Crystal & Space group & Method & Reflectivity (450 nm) [%] & Reflectivity (550 nm) [%] & Reflectivity (633 nm) [%] & Reflectivity (650 nm) [%] \\
\hline
hexagonal Ca$_{3}$Mg$_{2}$Au$_{3}$ intermetallic & P6$_{3}$/mcm & r²SCAN & 68 & 68 & 68 & 68 \\
monoclinic Mg$_{8}$NiAu$_{2}$ intermetallic & C2/m & r²SCAN & 72 & 77 & 74 & 73 \\
Sc2PdCuAl4 & Amm2 & r²SCAN & 51 & 56 & 58 & 58 \\
MgCu4Zn8 & I4/mmm & r²SCAN & 73 & 79 & 79 & 79 \\
rhombohedral Sc$_{2}$Cu$_{3}$Ga intermetallic & R-3m & r²SCAN & 41 & 54 & 56 & 57 \\
monoclinic Mg$_{2}$ZnInGa intermetallic & P2$_{1}$/m & r²SCAN & 75 & 73 & 74 & 74 \\
orthorhombic Cu$_{2}$Zn$_{3}$Al intermetallic & Fddd & r²SCAN & 74 & 76 & 75 & 75 \\
VMoRu & P4/nmm & r²SCAN & 65 & 65 & 67 & 68 \\